DFT-HSE06 gives rhombohedral AcTlSe₂ in #166 an average volume per atom of 35 Å³/atom.